Calculated properties

When BaZrO2 [R3m, #160] (under uniaxial strain of -3% in the [0001] direction) is calculated with rev-vdW-DF2, the Fermi velocity averaged over the Fermi surface is 2.021 10⁵ m/s, the strain energy is 5.518 meV/atom and the σ (uniaxial, tension positive) is -2.707 GPa.

When InAg3 [Fm-3m, #225] is calculated with GGA-PBEsol (remark: doubtful), the Fermi velocity averaged over the Fermi surface is 13.56 10⁵ m/s.

When NiCu [Cmmm] is calculated with r²SCAN, the Fermi velocity averaged over the Fermi surface is 3.731 10⁵ m/s.

When GaBNSb [Pmm2, #25] is calculated with SCAN (remark: doubtful), the Fermi velocity averaged over the Fermi surface is 8.261 10⁵ m/s.

When MoAg [Cmmm, #65] is calculated with PW91 (remark: doubtful), the Fermi velocity averaged over the Fermi surface is 5.028 10⁵ m/s.

When TaVC2 [P-6m2] is calculated with MS2 (remark: doubtful), the Fermi velocity averaged over the Fermi surface is 3.750 10⁵ m/s.

We ran LDA (VWN) on FePdNi2 [P4/mmm, #123] (remark: doubtful) and found that its Fermi velocity averaged over the Fermi surface is 2.717 10⁵ m/s.

When SnSiSb2 [P4/mmm] is calculated with GGA-PBE (remark: doubtful), the Fermi velocity averaged over the Fermi surface is 10.13 10⁵ m/s.